Task: estimate the transition-state theory on RPBE with r²SCAN+rVV10's prefactor result for a single K adatom on Cu(100) (remark: the same calculation in r2SCAN+rVV10 missed its lab check on barriers; the saddle is unconfirmed; only a scale, as the barrier is under 3 kT).
Answer: adatom hop rate per path along the easy diffusion direction at 25 °C 3e+11 s⁻¹, adatom hop rate per path along the easy diffusion direction at 100 °C 3.8e+11 s⁻¹, adatom hop rate per path along the easy diffusion direction at 250 °C 5.1e+11 s⁻¹ and adatom hop rate per path along the easy diffusion direction at 400 °C 6e+11 s⁻¹